crystal; space group; system; theory; remark; E_form [eV atom⁻¹]
Mg2Zn8Se2Te5S3; Pm; -; r2SCAN; -; -0.81
Mn2Fe5Co; P3m1, No. 156; -; PBEsol; -; -0.04
La2Pd6B; P-3m1; -; HSE06; doubtful: it includes the strain energy of another functional's geometry; -0.88
Ta2NbAsP2; Amm2; -; HSE06; doubtful: it includes the strain energy of another functional's geometry; -1.01
HfPt4S4Se6; Cm, No. 8; 2D slab, layer count 1; r²SCAN+D3(BJ)-ATM+SOC; doubtful: it includes the strain energy of another functional's geometry; -0.61
Nb5Se4; I4/m, No. 87; -; LDA; doubtful: it includes the strain energy of another functional's geometry; -0.77
Ag2HgSnS2Se2; P1, No. 1; -; LDA; doubtful: it includes the strain energy of another functional's geometry; -0.22
Hf3TaSe8; P2/m, No. 10; -; r²SCAN+SOC; doubtful: it includes the strain energy of another functional's geometry; -1.36
TaW3Al12; Immm, No. 71; -; PET-OMAD-S (machine-learned potential); -; -0.18
BaSrCa2Sb2O; I4mm; -; MACE-MPA-0 (machine-learned potential); -; -1.69
Ca3Zn4; Immm; -; BEEF-vdW; -; -0.28
La4Ni3PdZn2; Cm, No. 8; -; HSE06; -; -0.46
Sc6AsS5; C2/m, No. 12; -; r2SCAN; -; -2.07
Co2V2O7; C2/m, No. 12; -; PBEsol; -; -1.74
BaAgGa3; I4mm, No. 107; -; PET-OMat-S (machine-learned potential); -; -0.37
Ba2Pd6GaAl; R-3, No. 148; -; r2SCAN; doubtful: it includes the strain energy of another functional's geometry; -0.65